Computed values

Q: What does DFT-r2SCAN give for TaN (tantalum(III) nitride) [P-6m2, #187] (WC-type structure, in uniaxial strain normal to (11-20), lateral lattice held)?
A: The Ta-N bond length (most elongated bond of this type) under a tensile strain of 0% is 2.226 Å, the Ta-N bond length (most elongated bond of this type) under a tensile strain of 1.2% is 2.237 Å, the Ta-N bond length (most elongated bond of this type) under a tensile strain of 3% is 2.254 Å, the Ta-N bond length (most elongated bond of this type) under a tensile strain of 6% is 2.284 Å, the Ta-N bond length (most elongated bond of this type) under a tensile strain of 9% is 2.315 Å and the Ta-N bond length (most elongated bond of this type) under a tensile strain of 12% is 2.347 Å.